According to DFT-LDA, ZrAuCu (I4mm) has a theoretical band-gap energy of 0.00 eV.
According to HSE06 hybrid DFT, tetragonal La2BiO2 (I4/mmm, No. 139) has a DOS within ~0.4 eV of E_F of 0.146 states/eV per atom.
At the AM05 level, monoclinic Zn2Sn2GeO8(100) surface (C2/m, No. 12) (film 10.4 angstroms in thickness) shows an EA of 5.10 eV.
According to r2SCAN meta-GGA, the neutral Al_V defect (site 1 of 2) in hexagonal MgV4AlC2 (P-6m2, No. 187) (supercell size: 32 atoms) has an avg. 1NN radial relaxation around the defect (+ outward, − inward) of 0.042 angstrom and a maximum atomic displacement in the host lattice of 0.047 angstrom.